Calculated properties

We ran r2SCAN on hexagonal AuSiTh (#187) and found that its nearest-neighbour bond length d(Au–Si) is 2.47 Å and its nearest-neighbour bond length d(Th–Au) is 3.25 Å. We ran r2SCAN on tetragonal AsCu2La2O2Te (#99) and found that its N_5s(EF) of Te in states/(eV·Te atom) is 0.004 and its N_5p(EF) of Te in states/(eV·Te atom) is 0.28. We ran r2SCAN+rVV10 on monoclinic Cs2Dy2NpS6 (#12) (remark: 4f levels left out) and found that its calculated minimum direct band gap is 1.50 eV and its calculated SOC-corrected band gap is 1.31 eV. We ran r2SCAN on hexagonal Co3FeZr2 (#194) and found that its Drude plasma energy ħΩ_p is 1.76 eV, its root mean square (RMS) electron velocity on the Fermi surface is 1.48 ×10⁵ m/s, its ρλ is 26.2 ×10⁻¹⁶ Ω m², its minimum unscreened plasma frequency is 1.60 eV, its largest principal plasma frequency is 2.04 eV and its ρ × λ (best axis) is 21.1 ×10⁻¹⁶ Ω m². We ran HSE06 on orthorhombic Ca3GaSb3 (#62) and found that its calculated minimum direct band gap is 0.18 eV and its calculated SOC-corrected band gap is 0.00 eV. When orthorhombic F3NOs (#63) is calculated with r2SCAN+rVV10, the magnetization M is 0.0 Bohr magnetons per atom. We ran r2SCAN on hexagonal Bi2S6V3 (#193) and found that its Bi 6s orbital occupancy per atom is 1.9, its barycentre of the filled part of the Bi 6s band referenced to the Fermi energy is -10.94 eV, its Bi 6p orbital occupancy per atom is 2.7, its barycentre of the filled part of the Bi 6p band referenced to the Fermi energy is -2.97 eV, its V 3d orbital occupancy per atom is 3.9 and its barycentre of the filled part of the V 3d band referenced to the Fermi energy is -2.48 eV. When triclinic C10F14NNa (#2) is calculated with r2SCAN+rVV10, the energy above hull (E_hull) is 273 meV per atom, the atomization energy per atom is 4.90 eV atom⁻¹ and the D_calc is 2.41 g/cm^3.